DFT results

| crystal | symmetry | functional | result |
|---|---|---|---|
| orthorhombic La4AlSi3 | Pmm2, #25 | r²SCAN | elastic constant (C11) 119 GPa; elastic constant (C12) 38.7 GPa; elastic constant (C13) 27.4 GPa; elastic constant (C22) 107 GPa; elastic constant (C23) 45.3 GPa; elastic constant (C33) 116 GPa |
| tetragonal Ag3MnS4 | I-42m, #121 | r²SCAN | elastic constant (C11) 75.3 GPa; elastic constant (C12) 59.5 GPa; elastic constant (C13) 57.1 GPa; elastic constant (C33) 62.8 GPa; elastic constant (C44) 10.5 GPa; elastic constant (C66) 12.6 GPa |
| LaSc(AsO4)2 | P-3m1 | r²SCAN | elastic constant (C11) 182 GPa; elastic constant (C12) 101 GPa; elastic constant (C13) 60.1 GPa; elastic constant (C33) 167 GPa; elastic constant (C44) 40.4 GPa; elastic constant (C14) 19.3 GPa |
| orthorhombic Ca5Zn6 | Cmmm, #65 | r²SCAN | elastic constant (C44) 19.5 GPa; elastic constant (C55) 28.5 GPa; elastic constant (C66) 16.2 GPa |